## In1 Ru2 Zn11 (C2, #5), long dopant–dopant distance
PET-OMAD-S (machine-learned potential) results
interaction energy of the pair (negative for attraction): -0.053 eV

## As1 Lu1 P3 Te4 Y7 (Cm, #8), closely spaced impurity pair
r2SCAN meta-GGA results
remark: doubtful: the reference from which the result counts may be unsound
interaction energy of the pair (negative for attraction): 0.002 eV